formula & system & theory & remark & BE(Rh 3d5/2) relative to the Fermi edge with single-line experimental calibration [eV] & Rh 3d5/2 binding energy shift relative to the substrate peak [eV] \\
\hline
pristine Rh(111) & surface Rh atom (bonded to 9 Rh, and to Cl of the adsorbate; level with the adsorbate-free surface's top heavy atom; one of 3 alike) beside intact adsorbed SiHCl3, coverage 1.01 × 10¹⁴ cm⁻² & RPBE ΔSCF on r2SCAN+rVV10 geometries & its lab check passed, but had no case like this; at best metastable, as a reacted form is lower & 306.76 & -0.46 \\